DFT (r2SCAN) gives BeGaAlO4 in Pnma a shear modulus of 139 GPa and a Young's modulus (Y) of 348 GPa.

r2SCAN+rVV10 gives MnP-type molybdenum monoarsenide an average volume per atom of 16.1 Å3/atom.

DFT (r2SCAN) gives LaRhSe3 in Pnma a r2SCAN electronic dielectric constant of 16.47.

DFT (r2SCAN) gives the (010) surface of Li3Ti3W5Os5Ir3Si8 in Amm2 a specific surface energy of 2.35 J m-2.

r2SCAN+rVV10 predicts that Al2OTe2 in P-3m1 has an average volume per atom of 27.2 Å3/atom.

DFT (r2SCAN) gives TiV7O16 in Pm an average volume per atom of 11.4 Å3/atom.

hybrid DFT (HSE06) predicts that Zn3O2F2 in I41md (spin-paired calculation) has a formation energy per atom of -1.89 eV atom⁻¹.

DFT (r2SCAN) predicts that Ru3GaGeAs in Amm2 has a shear modulus of 85 GPa and a Young's modulus (Y) of 227 GPa.

DFT (r2SCAN) gives Lu8Hf6O23 in P1 a compression modulus of 173 GPa.

DFT (r2SCAN) gives GdH9C6O9 in P21 a D_calc of 2.59 g/cc, an energy above the lowest-energy combination of other phases of 136 meV atom⁻¹ and an energy of cohesion of 4.95 eV atom⁻¹.

DFT (r2SCAN) predicts that rhombohedral lead zirconate(02-21) surface in R3c has a specific surface energy of 1.08 J m-2.

DFT (r2SCAN) predicts that Na5WSbSe2S6 in Pm has a formation energy per atom of -0.94 eV atom⁻¹.

r2SCAN+rVV10 gives Cs3Li2CuTe3 in Cmme a formation energy per atom of -1.05 eV atom⁻¹.

RPBE predicts that the (100) surface of NaLaNi4In4 in P2/m (remark: relaxed again to a volume 10% larger than its try's) has a RPBE ΔE_ads(*C) of 2.36 eV, a RPBE ΔE_ads(*O) of 0.15 eV and a RPBE adsorption energy difference E_ads(C) − E_ads(O) of 2.21 eV.

DFT (r2SCAN) predicts that SrLaPt6P2 in P-4m2 has a formation energy per atom of -1.05 eV atom⁻¹.

r2SCAN+U gives Bi17W3O34 in P1 (remark: the magnetic order is undecided) a largest atomic magnetic moment of 0.35 μ_B, a magnetisation μ0M of 0.01 T and an E(lowest non-FM order) − E(FM) of 0.0 meV per magnetic atom.

the study of a defect (r2SCAN, against HSE06's band edges) predicts that H at an interstitial site in Be32NiTe32 in R3m has a ΔHf of the defect at EF = E_VBM + Eg/2 in its most favorable growth limit of 1.73 eV.

DFT (r2SCAN) gives alpha'-strontium orthosilicate a D_calc of 4.56 g/cc, an energy above the lowest-energy combination of other phases of 6 meV atom⁻¹ and an energy of cohesion of 6.09 eV atom⁻¹. As measured, Sr2SiO4 (Pnma) has a density of 4.506 g/cm³ (orthorhombic).

r2SCAN+rVV10 predicts that NaLiSi10O21 in P-1 has a net magnetization of 0.00 μB/atom.

hybrid DFT (HSE06) predicts that Ti3Sn9O16 in C222 has a calculated E_gap of 2.07 eV.

hybrid DFT (HSE06) gives KYO2 in P63/mmc an average volume per atom of 16.0 Å3/atom.

DFT (r2SCAN) predicts that KBaZrTaO6 in P4/nmm has a net magnetization of 0.00 μB/atom.

DFT (r2SCAN) predicts that MgTi2N3 in P63/mcm has a shear modulus of 150 GPa and a Young's modulus (Y) of 372 GPa.

DFT (r2SCAN) predicts that the (115) surface of Ba6Cu4Sc3InO10S4 in Amm2 (remark: perhaps lowered by a distortion) has a specific surface energy of 0.79 J m-2.

DFT (r2SCAN) predicts that TaMnCoAl(110) surface in F-43m (spin-paired calculation) has a specific surface energy of 3.01 J m-2.

DFT (r2SCAN) predicts that HfMo2In2C2 in P63/mmc has a shear modulus of 81 GPa and a Young's modulus (Y) of 208 GPa.

DFT (r2SCAN) gives CsSc22C17 in P-1 a shear modulus of 58 GPa and a Young's modulus (Y) of 148 GPa.

DFT (r2SCAN) predicts that X1-LSO(100) surface has a specific surface energy of 0.78 J m-2.

DFT (r2SCAN) gives Hf2Si3 in P-4m2 a net magnetization of 0.00 μB/atom.

r2SCAN+rVV10 predicts that Sc3Nb2Bi3 in P63/mcm has a calculated E_gap of 0.00 eV.

DFT (r2SCAN) gives LiCu3MgSi2S7 in Cc an average volume per atom of 18.4 Å3/atom.

DFT (r2SCAN) gives Cu2Si2As2SeS in Pm an average volume per atom of 19.8 Å3/atom.